First-principles data

Calculations on Ba16Al7TiGeSb7S40 [Cm] with HSEsol yield a calculated band gap with SOC of 2.00 eV, a density of 4.07 g/cm^3 and a formation energy ΔEcp relative to the most competing phases of 17 meV atom⁻¹.